First-principles data

| compound | symmetry | case | theory | remark | result |
|---|---|---|---|---|---|
| cubic MnFe3 | Pm-3m | - | DFT (PBEsol) | doubtful; without LO-TO splitting | highest-frequency Γ mode without LO–TO splitting 206 cm^-1 |
| AuPdSn2 | P-31m | - | DFT (PBEsol) | doubtful | density of states within about 0.4 eV of the Fermi energy 0.361 states/eV per atom |
| cubic ZrCu2Al | Fm-3m | constrained to the ZrCu2Cd lattice | MACE-MPA-0 (machine-learned potential) | - | G_VRH 50.60 GPa; modulus of elasticity (Hill average) 128.1 GPa; C11 141.2 GPa; C12 65.86 GPa; C44 61.68 GPa; VRH Poisson's ratio 0.265 |
| tetragonal CoPtSi4 | P4/mmm | constrained to the CoNiSi4 lattice | DFT (PBEsol) | - | density of states within about 0.2 eV of the Fermi energy 0.187 states/eV per atom |
| orthorhombic ordered Hf0.5Zr0.5VSiGe | Pmm2 | uniaxial ε_[001] = -2.25%, ε_⊥ = 0 | DFT (PBEsol) | - | ⟨d_NN⟩ 2.624 Å; minimum first-shell coordination distance d_min of Zr 2.689 Å; maximum distance from Zr to its first-shell neighbors 2.900 Å |
| tetragonal Sr2HfNbO6 | P4/mmm | - | MACE-MPA-0 (machine-learned potential) | - | lowest q = 0 optical phonon frequency ν_opt (minus sign if imaginary) -44.14 cm^-1 |
| rhombohedral Ge2Bi2Te5 | R3m | +0.75% equibiaxial strain in (0001) | rev-vdW-DF2 | doubtful: the gap is so narrow that the bands may be inverted | conduction-band effective mass 0.19 mₑ |
| orthorhombic ordered Sn0.5Ge0.5S | Pmc21 | - | r²SCAN+rVV10 | doubtful: it includes the strain energy of another functional's geometry | relative energy vs. Pmn21 ordering -3.289 meV/atom |
| α-beryllium chloride | - | +1% equibiaxial strain in (100) | rVV10 | - | lowest q = 0 optical phonon frequency ν_opt (minus sign if imaginary) 79.09 cm^-1 |
| Ru7Co | Amm2 | +1% uniaxial strain along [001] | GFN1-xTB (tight binding) | - | strain energy E_s 1.363 meV/atom; uniaxial stress (tension positive) 3.053 GPa |
| tetragonal Tc2Al | I4/mmm | - | optB88-vdW | - | mean atomic volume 14.3 Å³/atom |
| AlB5N6 | P-62m | at 0.5 GPa | GFN1-xTB (tight binding) | - | harmonic mean of the directional hole effective masses 1.426 mₑ |